Computed values

Task: estimate the revTPSS result for LaYO$_{4}$ (Cm, #8).
Answer: formation energy -2.96 eV per atom

Q: What does DFT-PBEsol give for LiCuTe (F$\bar{4}$3m, #216)?
A: The volume is 19.4 Å³ per atom.